| Crystal | Symmetry | System | Method | Remark | Energy of substitution [eV] |
|---|---|---|---|---|---|
| rhombohedral BiAlO3 | R3c | Se on the Bi site, 1 in every 8 substituted | r2SCAN meta-GGA | - | 4.39 |
| Cu3Au-type NbIr3 | - | Zn on the Nb site, 1 in every 8 substituted | r2SCAN+D3(BJ) | doubtful | 2.29 |